Q: What does r2SCAN+rVV10//rev-vdW-DF2 give for the reaction CH$_2$C(CH)CH$_2$O* + O* → CH$_2$C(C)CH$_2$O* + OH* on the Ru(10$\bar{1}$5) surface (remark: not checked against measurements)?
A: The ΔE$_{rxn}$ (species adsorbed separately) is -0.32 eV.

Q: What does rev-vdW-DF2//r2SCAN+rVV10 give for the reaction Mo(cht)(CO)3 → Mo(cht)(CO)2* + CO* (Mo(cht)(CO)3 = tricarbonyl(cycloheptatriene)molybdenum) at a full inhibitor layer of bis(dimethylamino)dimethylsilane (bound by SiMe2(NMe2)2 → SiC6H17N2* + ½ H2; 2.0 per nm²) on pristine Mo(110) (1.54 nm² surface unit cell) (remark: not checked against measurements; the inhibitors move aside, over an unknown barrier)?
A: The final-state energy with products adsorbed, relative to reactants at infinite separation is -2.71 eV.